Simulation summary

| crystal | symmetry | method | mass per unit volume [g/cm^3] | atomization energy per atom [eV atom⁻¹] |
|---|---|---|---|---|
| Mg₂CdF₆ | P3̄1m | DFT-r2SCAN | 4.16 | 4.45 |